When the gas-phase reaction Ir(EtCp)(cod) + H2O → Ir(OH)(cod) + EtCpH (cod: 1,5-cyclooctadiene) is calculated with PBE0-D3(BJ) (remark: not checked against measurements; the saddle lies below the separated products; the barrier from the reactants' complex may be much higher), the single-step enthalpy barrier at 298 K from separated reactants is 115.3 kJ/mol and the ΔS^‡ of the elementary step at 298 K and 1 bar, vs. separated reactants is -156 J/(mol K).
We ran r²SCAN-D4//ωB97X-D3(BJ) on the gas-phase reaction WCl5 + HI → WCl4I + HCl (remark: the same calculation in ωB97M-V missed its lab check on activation energies; strong spin-orbit coupling is left out) and found that its activation enthalpy ΔH‡ at 298 K for the doublet pathway from isolated reactants is 3.9 kJ/mol.
When the gas-phase reaction GaMe2(OiPr) → GaMe2(OH) + propene is calculated with r²SCAN-D4//PBE0-D3(BJ) (remark: not checked against measurements), the single-step enthalpy barrier at 298 K is 240.0 kJ/mol.
We ran ωB97M-V//PBE0-D3(BJ) on the gas-phase reaction Ti(OMe)4 + SiH4 → TiH(OMe)3 + SiH3(OMe) (remark: not checked against measurements; the saddle lies below the separated products; a lower saddle may have been missed) and found that its single-step enthalpy barrier at 298 K from separated reactants is 48.6 kJ/mol, its one-step Gibbs free energy barrier at 298 K and 1 bar relative to the separated reactants is 98 kJ/mol, its one-step Gibbs free energy barrier at 500 K and 1 bar relative to the separated reactants is 131 kJ/mol and its one-step Gibbs free energy barrier at 700 K and 1 bar relative to the separated reactants is 163 kJ/mol.
We ran ωB97M-V//ωB97X-D3(BJ) on the gas-phase reaction WCl6 + HI → WCl5I + HCl (remark: this method missed its lab check on activation energies) and found that its ΔH‡(298 K) relative to separated reactants on the singlet surface is 124.3 kJ/mol.
We ran ωB97M-V//ωB97X-D3(BJ) on the gas-phase reaction of RhCl(CO) with N2H4 giving the oxidative-addition product Rh(NH2)2Cl(CO) (remark: this method missed its lab check on activation energies; spin-contaminated; a far lower saddle may exist) and found that its ΔH‡(298 K) relative to separated reactants on the singlet surface is 82.9 kJ/mol.
When the gas-phase reaction of Pt(PF3)3 with HCl giving the oxidative-addition product PtHCl(PF3)3 is calculated with PW6B95-D3(BJ)//ωB97X-D3(BJ) (remark: the same calculation in ωB97M-V missed its lab check on activation energies), the ΔH‡(298 K) relative to separated reactants on the singlet surface is 56.2 kJ/mol.
When the gas-phase protolysis WF6 + HN(CH3)2 → W(N(CH3)2)F5 + HF is calculated with CCSD(T)//ωB97X-D3(BJ) (remark: the same calculation in ωB97M-V missed its lab check on activation energies; its basis overbinds saddles with such heavy atoms, so the barrier is probably too low), the ΔH‡(298 K) relative to separated reactants on the singlet surface is 72.0 kJ/mol.
When the gas-phase reaction Si(CH3)4 + HCOOH → Si(CH3)3(OCHO) + CH4 is calculated with PW6B95-D3(BJ)//ωB97X-D3(BJ) (remark: the same calculation in ωB97M-V missed its lab check on activation energies), the ΔH‡(298 K) relative to separated reactants on the singlet surface is 164.4 kJ/mol.
When the gas-phase ligand exchange Hf(CH3O)4 + Si2H6 → HfH(CH3O)3 + CH3OSiH2SiH3 is calculated with r²SCAN-D4//ωB97X-D3(BJ) (remark: not checked against measurements; the saddle lies below the separated products), the ΔH‡(298 K) relative to separated reactants on the singlet surface is 31.4 kJ/mol.
We ran CCSD(T)//PBE0-D3(BJ) on the gas-phase reaction AsH2(OiPr) → AsH + iPrOH (remark: not checked against measurements; the products need a change of spin) and found that its single-step enthalpy barrier at 298 K is 203.4 kJ/mol.
We ran r²SCAN-D4//PBE0-D3(BJ) on the gas-phase reaction Ir(MeCp)(CO)2 + H2 → IrH(CO)2 + MeCpH (remark: not checked against measurements; the saddle lies below the separated products; oxidative addition wasn't searched) and found that its single-step enthalpy barrier at 298 K from separated reactants is 137.2 kJ/mol.
When the gas-phase oxidative addition Ir(MeCp) + H2O → IrH(MeCp)(OH) is calculated with PBE0-D3(BJ)//ωB97X-D3(BJ) (remark: the same calculation in ωB97M-V missed its lab check on activation energies; strong spin-orbit coupling is left out), the activation enthalpy at 298 K relative to the separated reactants on the triplet surface is -39.6 kJ/mol.
When the gas-phase reaction SiCl4 + NH3 → SiCl3(NH2) + HCl is calculated with ωB97M-V//PBE0-D3(BJ) (remark: not checked against measurements; the barrier from the reactants' complex may be much higher), the single-step enthalpy barrier at 298 K from separated reactants is 71.8 kJ/mol, the one-step Gibbs free energy barrier at 298 K and 1 bar relative to the separated reactants is 113 kJ/mol, the one-step Gibbs free energy barrier at 500 K and 1 bar relative to the separated reactants is 142 kJ/mol and the one-step Gibbs free energy barrier at 700 K and 1 bar relative to the separated reactants is 171 kJ/mol.
We ran PBE0-D3(BJ)//ωB97X-D3(BJ) on the gas-phase formation of SiCl3N(CH3)2 and SiH4 from SiHCl3 and SiH3N(CH3)2 via ligand exchange (remark: not checked against measurements; part of the path wasn't followed, so the barrier may be higher) and found that its ΔH‡(298 K) relative to separated reactants on the singlet surface is 66.6 kJ/mol.
We ran ωB97M-V//PBE0-D3(BJ) on the gas-phase reaction Sc(NEtMe)3 + NH3 → Sc(NH2)(NEtMe)2 + HNEtMe (remark: not checked against measurements; the saddle lies below the separated products; the reactants first form a complex; the barrier from the reactants' complex may be much higher) and found that its single-step enthalpy barrier at 298 K from separated reactants is -58.5 kJ/mol, its one-step Gibbs free energy barrier at 298 K and 1 bar relative to the separated reactants is -13 kJ/mol, its one-step Gibbs free energy barrier at 500 K and 1 bar relative to the separated reactants is 19 kJ/mol and its one-step Gibbs free energy barrier at 700 K and 1 bar relative to the separated reactants is 50 kJ/mol.
We ran ωB97M(2)//PBE0-D3(BJ) on the gas-phase reaction ZnMe(NHEt) → ZnHMe + HN=CHMe (remark: not checked against measurements) and found that its single-step enthalpy barrier at 298 K is 170.6 kJ/mol.
We ran PBE0-D3(BJ)//ωB97X-D3(BJ) on the gas-phase reaction NH3 + Si(OH)(OSiH3)3 → H2O + Si(NH2)(OSiH3)3 (second reactant: a molecular model of a lone silanol; surface modeled: silica) (remark: not checked against measurements) and found that its ΔH‡(298 K) relative to separated reactants on the singlet surface is 119.7 kJ/mol.
We ran PW6B95-D3(BJ)//ωB97X-D3(BJ) (ωB97X-V for some structures) on the gas-phase oxidative addition Ru(PhEt) + H2O → RuH(PhEt)(OH) (PhEt: ethylbenzene) (remark: the same calculation in ωB97M-V missed its lab check on activation energies) and found that its activation enthalpy at 298 K relative to the separated reactants on the triplet surface is 38.6 kJ/mol.
When the gas-phase reaction AuMe3(PMe3) + HF → AuMe2F(PMe3) + CH4 is calculated with ωB97M(2)//PBE0-D3(BJ) (remark: not checked against measurements; the barrier from the reactants' complex may be much higher), the single-step enthalpy barrier at 298 K from separated reactants is 63.0 kJ/mol.
When the gas-phase reaction AlHMe2 + H2O → AlHMe(OH) + CH4 is calculated with ωB97M(2)//PBE0-D3(BJ) (remark: not checked against measurements; the reactants first form a complex; the barrier from the reactants' complex may be much higher), the single-step enthalpy barrier at 298 K from separated reactants is -8.1 kJ/mol.
We ran CCSD(T)//ωB97X-D3(BJ) on the gas-phase reaction HCl + cyclo[NHSiH2NHSiH2] → NH2SiH2NHSiH2Cl (second reactant: a molecular model of a silazane ring of two Si; surface modeled: silicon nitride) (remark: not checked against measurements; a structure keeps a stray imaginary mode) and found that its ΔH‡(298 K) relative to separated reactants on the singlet surface is 27.3 kJ/mol.
When the gas-phase reaction Al(CH3CH(CH3)O)(C2H5)2 → Al(C2H5)2(CH3) + CH3CHO is calculated with optB88-vdW//PBE0-D3(BJ) (remark: the same calculation in ωB97M-V missed its lab check on main-group barriers; the saddle lies below the separated products), the single-step activation enthalpy at 298 K is 136.6 kJ/mol.
We ran PBE0-D3(BJ)//ωB97M-V on the gas-phase reaction SiClI3 → SiClI + I2 (remark: the same calculation in ωB97M-V missed its lab check on main-group barriers; the saddle lies below the separated products) and found that its single-step activation enthalpy at 298 K is 285.0 kJ/mol.